Computed values

* diamond cubic Si, N–S complex (N$_{Si}$–S$_{Si}$), charge 0, spin 1/2, about C3v symmetry, nucleus: Si with 4 Si at 2.36 to 2.37 Å, 5.92 Å from the atom with the most spin, mean of 6 alike: DD-PBE0 on HSE06 geometries (remark: the cell is far too small for this state; sensitive to the k-mesh; the isotropic part lacks core polarization) isotropic ²⁹Si hyperfine coupling a -15.5 MHz, axial ²⁹Si hyperfine coupling b (A∥ = a + 2b) -0.42 MHz
* zinc-blende SiC, Cr substituting for Si, 3C polytype, charge 0, spin 1, about Td symmetry, nucleus: Si with 4 C at 1.89 Å, 5.34 Å from the atom with the most spin, mean of 12 alike: DD-PBE0 on HSE06 geometries (remark: the isotropic part lacks core polarization) isotropic ²⁹Si hyperfine coupling a -0.45 MHz, axial ²⁹Si hyperfine coupling b (A∥ = a + 2b) -0.09 MHz